Computed values

## indium gallium oxide (amorphous, 3 In per 1 Ga), O atom (bonded to 1 In and 2 Ga; 2.91 Å from the defect) at an O vacancy (charge +2; the missing O was bonded to 1 In and 2 Ga; nearest metals Ga at 2.1 Å, In at 2.3 Å, Ga at 2.8 Å, In at 3.4 Å and Ga at 3.4 Å)
DFT-r2SCAN results
remark: not checked against measurements; a learned potential made the glass; includes a lasting rearrangement of the glass; without the cell's charged background, about 0.2 eV higher per unit of positive charge; with the core hole its sign may differ
O 1s XPS binding energy shift (initial-state approximation) referenced to the mean of all O sites in the defect-free film: -0.35 eV
ΔEB(O 1s, initial state) with respect to the same site in the defect-free cell: 0.30 eV

## β-Si3N4, B–vacancy complex (BSi–VN), charge +2, on the N site with 3 Si at 1.73 Å, atom: Si with 3 N at 1.66 Å, 2.4 Å from the defect
r2SCAN ΔSCF results
remark: such values missed their lab check; the frozen core may make Si's shifts 10 to 20% too large
Si 2p core-level shift relative to the perfect crystal: 1.68 eV
initial-state contribution to the Si 2p core-level shift relative to the perfect crystal: 1.79 eV
final-state contribution to the Si 2p core-level shift relative to the perfect crystal: -0.11 eV

## gas-phase dissociative electron attachment e⁻ + GaMe(NMe2)2 → Ga(NMe2)2⁻ + CH3
B2GP-PLYP-D3(BJ)//ωB97X-D3(BJ) results
remark: not checked against measurements
thermochemical reaction threshold ΔE(0 K): 1.66 eV

## adsorbed MoCl4 on Si-terminated tetragonal MoSi2(112)
optB88-vdW//rev-vdW-DF2 results
remark: the same calculation in rev-vdW-DF2 missed its lab check
adsorption energy, with more negative values meaning stronger binding: -2.69 eV
formation energy relative to Mo(s), HCl(g) and H2(g): -3.49 eV